First-principles data

Q: What does HSE06 give for rhombohedral Cd₄MgSe₅ [R3m] (+1.2% biaxial strain in the (0001) plane)?
A: The calculated VBM–CBM gap is 1.7 eV.

Q: What does GGA-PBEsol give for rhombohedral magnesium cyanamide [R3̄m] (remark: without LO-TO splitting)?
A: The ω_max(Γ) is 2146 cm⁻¹.

Task: estimate the GGA-PBEsol result for Rb2Au2HfS4 [C222].
Answer: hole conductivity effective mass (directional harmonic mean) 0.726 m_e, shear modulus (VRH average) 15.62 GPa, E_VRH 40.22 GPa, Hill-averaged Poisson ratio 0.288 and longitudinal wave speed cL in a polycrystal 2.899 km s⁻¹

Q: What does GGA-PBEsol give for tetragonal KRb₃Se₂ [P4̄m2]?
A: The volume is 41 Å3/atom.

Q: What does GAM give for monoclinic barium pernitride [C2/c]?
A: The density of states N(E) averaged over approximately EF ± 0.2 eV is 0.539 states/eV per atom.

Task: estimate the GGA-PBEsol result for Ga2Se2Te [I41md] (remark: without LO-TO splitting).
Answer: ω_max(Γ) 290 cm⁻¹

Task: estimate the r²SCAN+rVV10 result for Nb8AsP7 [Cmm2] (at 12 GPa).
Answer: density of states N(E) averaged over approximately EF ± 0.4 eV 0.197 states/eV per atom

Task: estimate the HSE06 result for triclinic InAl₃N₂PAs [P1].
Answer: calculated VBM–CBM gap 2.0 eV

Task: estimate the GGA-PBEsol result for K2PbSe2O8 [R-3m] (-2.4% biaxial strain in the (11-20) plane).
Answer: softest optical mode frequency at q = 0 (negative if unstable) -28.52 cm⁻¹, mean high-frequency relative permittivity 3.364 and zero-frequency electronic refractive index (directional average) 1.834

Task: estimate the GGA-PBEsol result for trigonal Cd₃MgTe₄ [P3m1] (+2% uniaxial strain along [1-100], other dimensions held).
Answer: softest optical mode frequency at q = 0 (negative if unstable) 23.76 cm⁻¹

Task: estimate the GGA-PBEsol result for BeCdSi2As4 [I-4] (remark: doubtful).
Answer: mean high-frequency relative permittivity 12.63, average κL at 300 K 16.31 W/(m K), basal-plane (⊥ c) lattice thermal conductivity at T = 300 K 17.38 W/(m K), phonon thermal conductivity along the c-axis at 300 K 14.18 W/(m K), average κL at 300 K (isotopically pure) 16.76 W/(m K) and zero-frequency electronic refractive index (directional average) 3.554

Task: estimate the PET-OMat-S (machine-learned potential) result for cubic NiZnH₃ [Pm3̄m] (remark: without LO-TO splitting).
Answer: ω_max(Γ) 1305 cm⁻¹

Q: What does B1WC give for trigonal Ti₃HfGe₂C₆ [P3m1]?
A: The calculated VBM–CBM gap is 1.7 eV.

Q: What does HSE12 give for tetragonal CuAuSrGe₂ [I4̄m2] (+2.25% biaxial strain in the (001) plane, other dimensions held)?
A: The softest optical mode frequency at q = 0 (negative if unstable) is 35.93 cm⁻¹.

Q: What does r²SCAN give for monoclinic Cd₂Be₂SeS₃ [Pm]?
A: The static dielectric constant κ is 9.

Task: estimate the r²SCAN result for tetragonal Ag₂TeBr₄I₂ [I4/m] (on the lattice of K2TeBr4I2).
Answer: calculated minimum vertical band gap 2.019 eV